Computed values

copper [Fm-3m], under a constant hydrostatic pressure of 8 GPa, in tension along [111], other stresses relaxed, stress and strain counted from the hydrostatic state / DFT-r2SCAN (remark: past the first instability in r2SCAN) / frequency of the softest non-translational phonon mode in a small supercell under 12.5% tensile strain (negative values denote imaginary modes): 1.61 THz / frequency of the softest non-translational phonon mode in a small supercell under 20% tensile strain (negative values denote imaginary modes): -1.81 THz
Ca2Cu6P5 [I4/mmm], r2SCAN structure / PBEsol + Boltzmann transport with a constant mean free path (remark: the same calculation in r2SCAN missed its lab check) / initial slope dρ_H/dB of the ordinary Hall resistivity for B ∥ a at 295 K (negative if electron-like): 8.93 ×10⁻¹⁰ m³/C / ordinary weak-field Hall coefficient at 295 K with the field along the c axis (negative for electron-like carriers): -1.46 ×10⁻¹⁰ m³/C / orientationally averaged weak-field ordinary Hall coefficient at 295 K: 5.47 ×10⁻¹⁰ m³/C
Ru–Te pair (neutral atoms, isolated), lowest electronic state found, head-on collision, by centre-of-mass energy / scalar-relativistic PBE0 (remark: not checked against measurements) / r_min at 1 eV: 1.928 Å / r_min at 3 eV: 1.857 Å / r_min at 10 eV: 1.698 Å / r_min at 30 eV: 1.490 Å / r_min at 100 eV: 1.223 Å / r_min at 300 eV: 0.967 Å
InGaZnO4 with an amorphous structure, O atom (bonded to 1 In, 1 Ga and 2 Zn; 2.74 Å from the defect) at an O vacancy holding two H (charge 0; as two H on metals; the missing O was bonded to 1 Ga and 2 Zn; nearest metals Zn at 1.5 Å, Zn at 2.7 Å, Zn at 2.8 Å, Zn at 3.5 Å and Ga at 3.5 Å) / LAK on r²SCAN geometries (remark: such values missed their lab check; a learned potential made the glass; the structure isn't a minimum in HSE06; includes a lasting rearrangement of the glass) / ¹⁷O QCC (C_Q): -1.38 MHz
amorphous WO3 with 4.1 OH per nm² (a model of tungsten's native oxide), reaction [C2H5O]* + MoO2Cl2 → Cl* + [C2H5O]MoO2Cl at a full inhibitor layer of ethanol (bound by EtOH + OH* → C2H5O* + H2O; 3.4 per nm²), 1.46 nm² cell / HSE06-D3(BJ)//r²SCAN+rVV10 (remark: not checked against measurements; from a constrained structure, not a true saddle; one patch of a glass that a learned potential made; the products lie above the transition state) / apparent barrier (transition state vs. separated reactants): 0.84 eV
a (110) superlattice of perovskite SrTiO3 and BaTiO3, 3 and 1 cation planes in turn, stress-free, space group Pm / HSE06 on r²SCAN+rVV10 geometries (remark: not checked against measurements) / calculated bandgap: 3.49 eV
reaction SiCl* + H* → HCl* + Si* on Si-terminated tetragonal MoSi2(112) precovered with 7.3 Si per nm², 1.24 nm² cell / optB88-vdW//rev-vdW-DF2 (remark: the same calculation in rev-vdW-DF2 missed its lab check on clean surfaces' barriers; the barrier may be too high, as the path starts above the reactants' lowest state; the surface itself rearranges; the layer rearranges into a lower form than its reference; the search may have missed a lower arrangement of the layer) / transition-state destabilization relative to the clean surface, both energies referenced to the gas (positive = less stable): 0.55 eV
amorphous hydrogenated silicon-rich nitride (SiN:H) with 13 atomic percent hydrogen (simulation cell Si52N56H16), reaction Si-H + H2O → Si-OH + H2 of one molecule with one Si-H bond, at one 1.48 Å bond picked as typical, with the attacked Si bonded to 1 H, 2 N and 1 Si, and the leaving H to 1 Si, before the molecule comes / r²SCAN+rVV10 (remark: the glass is a bond-switching model) / Bader charge on Si at the site of attack: 2.14 e / Bader charge on the leaving H atom: -0.65 e
fluorinated MgO(111) surface (13.1 bridging F/nm²) after substitution of 2.2 O/nm² with 2 F per O, 0.92 nm² cell / HSE06//r²SCAN+rVV10 (remark: a rebuilt layer, which a real surface needn't reach) / valence band edge of the top half of the slab, referenced to the vacuum level: -7.29 eV / conduction band edge of the slab's upper half on the absolute (vacuum) scale: -1.59 eV
3-atom Mg nucleus on H-terminated Si(111) (1 H per top Si), lowest form found, unreacted with the surface / DFT-PBEsol (remark: the same calculation in r2SCAN+rVV10 missed its lab check; a cluster reacted with the surface in this method; the heaped form may be barely stable, or a saddle) / −E_form per atom of the adsorbed cluster, relative to isolated adatoms (positive = stable): 0.33 eV / binding energy of one atom to the rest of the adsorbed cluster, relative to an isolated adatom (positive if bound): 0.69 eV / per-atom energy with the bulk metal as zero: 1.26 eV / E_b = (E_slab + n E_atom − E_cluster/slab)/n: 0.46 eV
Cu–Pt pair (neutral atoms, isolated), lowest electronic state found, relative to the separate atoms / scalar-relativistic ωB97M-V (remark: not checked against measurements; lacks spin-orbit coupling, which matters here) / pair interaction energy at an interatomic distance of 1.6 Å: 7.754 eV / pair interaction energy at an interatomic distance of 1.8 Å: 1.141 eV / pair interaction energy at an interatomic distance of 2 Å: -1.394 eV / pair interaction energy at an interatomic distance of 2.2 Å: -2.218 eV
polar o-Hf0.5Zr0.5O2 with 6.25% of the cations replaced by Ce, (001) film at -3% biaxial strain, one quasi-random Hf15Zr15Ce2O64 cell, uniform polarization reversal with oxygen crossing the cation planes, through Pbcm / DFT (LDA) (remark: not checked against measurements) / polarisation switching barrier: 107.1 meV per formula unit / E_reversed − E_initial (dopants fixed in place): -0.4 meV per formula unit / half the switched polarization along c: 69.0 μC/cm2
amorphous AlF3 model, reaction Al(PMe3)* + PMe3(g) → Al(PMe3)2* at a top Al atom (originally bonded to 5 F), 1.39 nm² cell / RPBE//r²SCAN+rVV10 (remark: not checked against measurements; a state may be metastable; one site of one small amorphous model) / ΔE_uptake of the ligand: 0.08 eV
P(OEt)3 adsorbed on α-cristobalite SiO2(101) with 4.9 single silanols per nm², coverage 0.61 per nm², intact / HSE06-D3//r²SCAN+rVV10 (remark: the same calculation in r2SCAN+rVV10 missed its lab check) / adsorption energy (negative if bound): -1.08 eV
gaseous SnCl4(NHMe2)⁻, doublet, anion of: tetrachloro(dimethylamine)tin / ωB97X-D3(BJ) / zero-point vibrational energy: 2.701 eV
Pca2₁ Hf0.5Zr0.5O2 with 6.25% Ga on cation sites, compensated by vacancies on 1.56% of O sites, (111) film at 0% biaxial strain, one quasi-random Hf15Zr15Ga2O63 cell / HSE06 on r²SCAN+rVV10 geometries (remark: not checked against measurements) / calculated bandgap (counting any defect levels): 5.14 eV
non-crystalline In–Ga–Zn oxide with [In]:[Ga]:[Zn] = 1:4:1, O atom (bonded to 3 Ga; 2.35 Å from the defect) at interstitial H (charge -1; as a hydroxyl; nearest metals Ga at 2.4 Å, Ga at 2.5 Å, Ga at 2.9 Å, In at 3.1 Å and Ga at 3.3 Å) / DFT-r2SCAN (remark: such values missed their lab check; a learned potential made the glass; metals trap two of the electrons, and in HSE06 such forms are almost never as stable as charge +1) / ¹⁷O QCC (C_Q): 4.50 MHz / quadrupolar asymmetry parameter η_Q: 0.21
an O vacancy in amorphous Ga-Zn oxide (Ga:Zn = 2:1), 168-atom sample no. 1, Fermi level at the conduction band minimum, against ½O2 / DFT-r2SCAN (remark: a learned potential made the glass; not checked against measurements) / min. E_f over sites (charge state +2): 2.82 eV / min. E_f over sites (charge state 0): 2.91 eV
niobium monocarbide [Fm-3m], cleavage fracture on (111) planes, with a stepped cut in a cell of 6.34 × 6.34 Å at 60° / PBEsol on rescaled r²SCAN geometries (remark: not checked against measurements) / relaxed W_sep (two-surface total, lowest-energy r2SCAN geometry found): 6.54 J/m^2
CuAu-I ordered In0.5Ga0.5As, Ir_Ga, net spin 0 μB at charge +2 and 1 μB at charge +1 / HSE06 + one-dimensional multiphonon theory (remark: such values missed their lab check badly, and real capture can be far faster) / σ_p(T = 300 K) for direct multiphonon capture of a hole at a defect of charge +1: 1.7e-15 cm² / σ_p(T = 150 K) for direct multiphonon capture of a hole at a defect of charge +1: 9e-16 cm² / σ_p(T = 450 K) for direct multiphonon capture of a hole at a defect of charge +1: 2e-15 cm² / hole trapping coefficient at 300 K via direct multiphonon emission, trap charge state +1 prior to capture: 3e-08 cm³/s / thermal activation energy of σ_p near 300 K, hole capture by the defect in charge state +1: 0.01 eV
short-circuited Ru(0001)/Hf0.5Zr0.5O2(111)/Ru(0001) capacitor with a polar Pca2_1 film, 6 cation planes thick, ordered alloy, hcp Ru strained to fit the film, abrupt single-domain model, polarization counted from cubic fluorite, with 1/2 N added for each outermost cation at its top interface, polarized away from the top interface / PBEsol on r²SCAN+rVV10 geometries (remark: the same calculation in HSE06 missed its lab check) / Schottky barrier for electrons Φ_Bn (P away from the contact): 1.82 eV / Φ_n (P pointing toward the interface): 1.75 eV / Φ_p (P pointing away from the interface): 2.19 eV / hole SBH at the interface on the head side of the polarization vector: 2.26 eV
SiMe2(NMe2)2 adsorbed on hydroxylated anatase TiO2(001), with 4.7 terminal OH per nm², coverage 0.78 per nm², intact / ωB97M-V//r²SCAN+rVV10 (remark: not checked against measurements; the real surface's reconstruction is left out; at best metastable, as a reacted form is lower in r2SCAN+rVV10) / adsorption energy (negative if bound): -1.06 eV
diamond (carbon), Zn_C / r²SCAN with HSE06 band edges / 0–0 transition energy for electron capture starting from charge state 0: 3.19 eV / E_rel (e⁻ capture at q = 0): 0.13 eV / mean energy of the phonons coupled to electron capture by a center of charge 0: 125 meV / lower bound on the Huang–Rhys factor S for electron capture in charge state 0: 1.1 / classical CC-diagram barrier to nonradiative electron trapping by a defect of charge 0: 17.68 eV / 300 K emission peak width (FWHM) for capture of a CBM electron by the 0 charge state: 0.31 eV
an O vacancy in amorphous In-Ga-Zn oxide (In:Ga:Zn = 1:3:2), 168-atom sample no. 7, Fermi level at the conduction band minimum, against ½O2 / DFT-HSE06 (remark: a learned potential made the glass; not checked against measurements) / formation energy of the most stable site plus percolation barrier for migration, charge +2: 4.68 eV